First-principles data

CaMnF6 in R-3m, #166 was studied in r2SCAN meta-GGA, where its magnetic moment equals 0.4 μB per atom.

Li5Ag in P-62m, #189 was studied in DFT (PBEsol), where its formation energy equals -0.1 eV per atom.

Within r2SCAN meta-GGA, BaSr2Te3 in P-3m1, #164 is found to have a lattice constant a of 4.826 Å, a lattice constant c of 11.84 Å, a density of 4.836 g/cm³ and a mean distance to the nearest neighbour of 3.395 Å.

Within DFT (PBEsol), Ni2Si3 in P6_3/mmc, #194 is found to have a volume of 13 Å³ per atom.